DFT results

AgYO2 (space group R-3m, #166) by r2SCAN + spin-orbit coupling -> magnitude of the valence-band spin splitting 0.00 meV, coefficient α of the SOC-induced valence-band spin splitting 0.00 eV Å, CB spin splitting 0.00 meV, spin-splitting parameter α of the conduction band 0.00 eV Å
Ru4MnZr3 (space group P4/mmm, #123) by r2SCAN -> average Bader charge of Zr 1.55 e, average Bader charge of Mn 0.65 e, average Bader charge of Ru -1.33 e
MoAl2O6 (space group P42/mnm, #136) by r2SCAN -> stiffness matrix element C11 321 GPa, stiffness matrix element C12 199 GPa, stiffness matrix element C13 142 GPa, stiffness matrix element C33 516 GPa, stiffness matrix element C44 144 GPa, stiffness matrix element C66 232 GPa
NbTiGe (space group P-62m, #189) by r2SCAN -> width of the hyperbolic region 0.00 eV, mean imaginary dielectric constant ε₂ due to interband transitions at wavelengths of 800 to 2500 nm 39
NaGe6As6 (space group C2/m, #12) by r2SCAN -> resistivity–mean free path product along the worst axis 66.7 ×10⁻¹⁶ Ω m²
IrNi3Hf4 (space group Pm, #6) by r2SCAN -> shortest Hf–Ni distance 2.58 Å, smallest nickel–nickel separation d_min 2.60 Å, shortest Hf–Ir distance 2.67 Å
CuPd6Ti5 (space group Immm, #71) by r2SCAN -> principal component of the electric field gradient at the copper site -1.50 ×10²¹ V/m², Cu-site field-gradient asymmetry parameter 0.46, magnitude of CQ(Cu) 7.98 MHz, maximum copper nuclear quadrupole resonance (NQR) frequency 4.13 MHz
Mn3Ti3Ge2Si (space group P-62m, #189) by r2SCAN -> density of states at the Fermi energy 0.42 per eV per atom
AlRuMnTa (space group P4mm, #99) by r2SCAN -> R(450 nm) 49 %, R(550 nm) 52 %, R(633 nm) 54 %, R(650 nm) 54 %
AuPd4Ti4 (space group I4/mmm, #139) by r2SCAN -> stiffness matrix element C11 231 GPa, stiffness matrix element C12 124 GPa, stiffness matrix element C13 149 GPa, stiffness matrix element C33 192 GPa, stiffness matrix element C44 68.6 GPa, stiffness matrix element C66 43.3 GPa
Al4Ca3Si2 (space group P-62m, #189) by r2SCAN -> interband imaginary permittivity ε″ at 0.5 eV 27, interband imaginary permittivity ε″ at 0.75 eV 22, interband imaginary permittivity ε″ at 1 eV 16, interband imaginary permittivity ε″ at 1.25 eV 26, interband imaginary permittivity ε″ at 1.5 eV 29, interband imaginary permittivity ε″ at 2 eV 27
Co2BiO6 (space group P-31m, #162) by r2SCAN+U -> net spin moment 0.11 μ_B/atom
AuYSr (space group P4/nmm, #129) by r2SCAN -> partial DOS of Sr 4d states at EF per eV and Sr atom 1.20, partial DOS of Y 4d states at EF per eV and Y atom 1.70, partial DOS of Au 5d states at EF per eV and Au atom 0.072
HgCu2K3Cl9 (space group C2/m, #12) by r2SCAN+rVV10 -> net spin moment 0.00 μ_B/atom
SiPO5H (space group C2/c, #15) by r2SCAN -> electron DOS effective mass 0.48 mₑ, Nc at 300 K 8.4e+18 cm^-3, energy separation to the next conduction band 1.39 eV, effective hole mass 2.0 mₑ, mdh* 3.7 mₑ, effective density of states for holes at T = 300 K 1.8e+20 cm^-3
ErPdIn (space group P-62m) by r2SCAN -> bulk modulus K 100 GPa